Calculated properties

At the HSE06 level, an O-for-F substitution in cubic AgF<sub>3</sub> (Im-3, no. 204) (substituted fraction x = 1/24) shows a density of states within about 0.4 eV of the Fermi energy of 0.196 states/eV per atom.

According to HSEsol, orthorhombic Pt<sub>3</sub>WRe<sub>2</sub>Hf<sub>6</sub> (Cmmm, no. 65) has a density of states within about 0.4 eV of the Fermi energy of 0.357 states/eV per atom and a ΔH<sub>mix</sub> relative to Hf<sub>2</sub>RePt (P4/mmm) and Hf<sub>2</sub>WPt (P4/mmm) of -1.909 meV atom⁻¹.

According to optB88-vdW, TaW3Se8 (Imm2) has a density of states within about 0.4 eV of the Fermi energy of 0.294 states/eV per atom.

According to HSE06, a N-for-S substitution in triclinic SnCrS<sub>2</sub> (P-1, no. 2) (substituted fraction x = 1/16) (remark: doubtful: the result may owe much to the strain of another method's geometry) has a density of states within about 0.4 eV of the Fermi energy of 0.165 states/eV per atom, a net magnetic moment of the simulation cell (spin only) of 0.021 μB and a largest local magnetic moment (spin contribution) of 2.604 μB.

At the PBEsol level, a neutral Bi-on-In antisite in Pt9In2Bi (P4/mmm) (24-atom cell) shows a density of states within about 0.4 eV of the Fermi energy of 0.476 states/eV per atom.

According to r2SCAN+D3(BJ)-ATM+SOC, tetragonal GaZn<sub>3</sub>Ca (I4mm, no. 107) has a density of states within about 0.4 eV of the Fermi energy of 0.377 states/eV per atom.

At the r2SCAN+SOC level, Ge substituting for Si in MgLaRhSi2 (I-4m2) (1 in 10) shows a density of states within about 0.4 eV of the Fermi energy of 0.462 states/eV per atom.

According to HSE06, Nb13Au3 (Pmmm) has a density of states within about 0.4 eV of the Fermi energy of 0.846 states/eV per atom.